DFT results

| Crystal | Space group | System | Functional | Result |
|---|---|---|---|---|
| ThO2 | Fm-3m | +1.8% shear strain between [001] and [110] | r2SCAN | average distance from each atom to its closest neighbor 2.409 angstrom; minimum distance from O to its nearest neighbors 2.409 angstrom; largest O–ligand distance in the first coordination shell 2.443 angstrom |
| W3Mo2 | Fmmm | +2% biaxial strain in the (001) plane, other dimensions held | PBEsol | average distance from each atom to its closest neighbor 2.741 angstrom; minimum distance from W to its nearest neighbors 2.741 angstrom; largest W–ligand distance in the first coordination shell 2.779 angstrom |
| AgInAsCl | I212121 | +2% biaxial strain in the (001) plane, other dimensions held | PBE | average distance from each atom to its closest neighbor 2.599 angstrom; minimum distance from Ag to its nearest neighbors 2.545 angstrom; largest Ag–ligand distance in the first coordination shell 2.545 angstrom |
| BaCaTi2O6 | Imm2 | +2% biaxial strain in the (100) plane, other dimensions held | PBEsol | average distance from each atom to its closest neighbor 2.015 angstrom; minimum distance from O to its nearest neighbors 1.846 angstrom; largest O–ligand distance in the first coordination shell 2.025 angstrom |
| 3C-silicon carbide | F-43m | +1% biaxial strain in the (111) plane, other dimensions held | PBEsol | average distance from each atom to its closest neighbor 1.892 angstrom; minimum distance from C to its nearest neighbors 1.892 angstrom; largest C–ligand distance in the first coordination shell 1.903 angstrom |
| SnGeO4 | Pmn21 | +2% uniaxial strain along [100], other dimensions held | PBEsol | average distance from each atom to its closest neighbor 1.950 angstrom; minimum distance from Sn to its nearest neighbors 2.044 angstrom; largest Sn–ligand distance in the first coordination shell 2.088 angstrom |
| HfWNb2O8 | Cmm2 | on the lattice of HfWTi2O8 | PBEsol | average distance from each atom to its closest neighbor 1.961 angstrom; Nb-site bond length averaged over the 6 nearest neighbours 2.018 angstrom |
| CdZn4S5 | I-4m2 | +3% biaxial strain in the (110) plane, other dimensions held | PBE | average distance from each atom to its closest neighbor 2.431 angstrom; minimum distance from Cd to its nearest neighbors 2.591 angstrom; largest Cd–ligand distance in the first coordination shell 2.591 angstrom |
| orthorhombic ZnGeN2 | Pna21 | +2% biaxial strain in the (001) plane, other dimensions held | PBE | average distance from each atom to its closest neighbor 1.945 angstrom; minimum distance from Zn to its nearest neighbors 2.085 angstrom; largest Zn–ligand distance in the first coordination shell 2.116 angstrom |
| TlGaPAs | P3m1 | +2% uniaxial strain along [0001], other dimensions held | PBEsol | average distance from each atom to its closest neighbor 2.512 angstrom; minimum distance from P to its nearest neighbors 2.470 angstrom; largest P–ligand distance in the first coordination shell 2.623 angstrom |
| lanthanum nickel borocarbide (LaNi2B2C) | I4/mmm | on the lattice of LuNi2B2C | PBE | average distance from each atom to its closest neighbor 1.853 angstrom; La-site bond length averaged over the 4 nearest neighbours 2.455 angstrom |
| KTlCl2 | P-3m1 | on the lattice of KTlBr2 | PBEsol | average distance from each atom to its closest neighbor 3.269 angstrom; Cl-site bond length averaged over the 6 nearest neighbours 3.277 angstrom |